Calculated properties

## ordered In<sub>0.2</sub>Ga<sub>0.4</sub>Al<sub>0.4</sub>Sb (Imm2)
LDA results
hole eff. mass (directional harmonic avg.): 0.092 m₀

## KLiBe2Sb2 (P-3m1)
GGA-PBEsol results
hole eff. mass (directional harmonic avg.): 0.279 m₀
G<sub>VRH</sub>: 24.09 GPa
Hill Young's modulus E<sub>H</sub>: 59.62 GPa
C<sub>11</sub>: 109.2 GPa
C<sub>12</sub>: 20.13 GPa

## Li<sub>2</sub>TeBr<sub>6</sub> (R-3)
TASK results
hole eff. mass (directional harmonic avg.): 3.457 m₀

## Rb<sub>2</sub>K<sub>3</sub>LiO<sub>2</sub>Te (Pmm2)
GGA-PBEsol results
remark: doubtful
hole eff. mass (directional harmonic avg.): 2.328 m₀

## BiTeF (P6<sub>3</sub>mc)
optPBE-vdW results
hole eff. mass (directional harmonic avg.): 0.489 m₀

## zinc bismuth zirconium oxide ZnBi<sub>2</sub>ZrO<sub>6</sub> (R3)
TM results
remark: doubtful
hole eff. mass (directional harmonic avg.): 1.464 m₀

## MgLu<sub>2</sub>SiO<sub>6</sub> (I4/m)
r²SCAN results
remark: doubtful
hole eff. mass (directional harmonic avg.): 2.129 m₀

## ordered Mo<sub>0.25</sub>W<sub>0.75</sub>O<sub>3</sub> (Cm)
GGA-PBEsol results
remark: doubtful
hole eff. mass (directional harmonic avg.): 1.744 m₀

## Rb<sub>2</sub>HgSiSe<sub>4</sub> (I-42m)
GGA-PBEsol results
remark: doubtful
hole eff. mass (directional harmonic avg.): 1.262 m₀

## BeMg<sub>3</sub>S<sub>2</sub>Te<sub>2</sub> (R3m)
SCAN results
hole eff. mass (directional harmonic avg.): 0.473 m₀

## ordered Mg<sub>0.5</sub>Hg<sub>0.5</sub>BeTe<sub>2</sub> (P-42m)
GGA-PBEsol results
hole eff. mass (directional harmonic avg.): 0.215 m₀
G<sub>VRH</sub>: 21.42 GPa
Hill Young's modulus E<sub>H</sub>: 55.94 GPa
maximum phonon frequency at Γ (simulation cell): 451.0 1/cm
ν (Hill average): 0.306
longitudinal sound velocity v<sub>l</sub> (polycrystalline): 3.668 km s⁻¹

## Cs3Na3P2 (R-3m)
GGA-PBEsol results
hole eff. mass (directional harmonic avg.): 1.642 m₀
G<sub>VRH</sub>: 4.48 GPa
Hill Young's modulus E<sub>H</sub>: 12.03 GPa
C<sub>11</sub>: 19.10 GPa
C<sub>12</sub>: 7.54 GPa